Crystal; System; Theory; Remark; r‡(H–C) for the reacting atoms [angstrom]; r‡(Ru–O) for the reacting atoms [angstrom]; r‡(O–H) for the reacting atoms [angstrom]; Smallest of 5 reacting Ru–C interatomic distances at the saddle point [angstrom]; TS Ru–C distance (reacting, longest of 5) [angstrom]
amorphous SiO₂ film surface with an areal OH density of 4.1/nm²; "reaction O-H* + RuCpEt(CO)2 → O-RuEt(CO)2* + CpH (RuCpEt(CO)2 = dicarbonyl(cyclopentadienyl)(ethyl)ruthenium) at a full inhibitor layer of bis(dimethylamino)dimethylsilane (bound by SiMe2(NMe2)2 + H* → SiC4H12N* + C2H7N; 2.1 per nm²), less one molecule per cell,, 1.45 nm² periodic slab model"; r²SCAN+rVV10; "one patch of a glass that a learned potential made; the reference layer relaxed to a lower form; the slab has a lower form"; 1.28; 2.33; 1.34; 2.29; 2.87